Compound  System  Theory  Remark  Fermi level position above the Si0.75Ge0.25 VBM where the stable charge state changes between 0 and -1 [eV]
regular Si-Si bond with added N near the interface of SiO2 on Si0.75Ge0.25(001) strained to Si  1.6 Å into the Si0.75Ge0.25 from interface 1  r2SCAN meta-GGA  one site in one model; a metastable level in HSE06; its rebonding leaves an atom further out short of a bond; the same calculation in HSE06 missed its lab check  0.26